Computed values

PBE gives the (11-20) surface of PdNiIn3 (space group P3m1) (4.4 Å film) a D(E) averaged from about 0.2 eV below to about 0.2 eV above EF of 0.523 states/eV per atom. optB88-vdW predicts that a nanosheet of Cu2WS4 (space group P-42m, #111) (layer count 3) has an E_vac − E_CBM of 4.54 eV.